Computed values

Calculations on NaAg2AlF6 [P21/c] with r²SCAN+rVV10 yield a density of 5.20 g/cm^3, a decomposition energy (negative if stable) of -8 meV per atom and a cohesive energy of 4.33 eV per atom.

Calculations on ordered ZnSe0.5S0.5 [P-4m2] with r2SCAN meta-GGA yield a density of 4.76 g/cm^3, a decomposition energy (negative if stable) of 10 meV per atom and a cohesive energy of 3.01 eV per atom.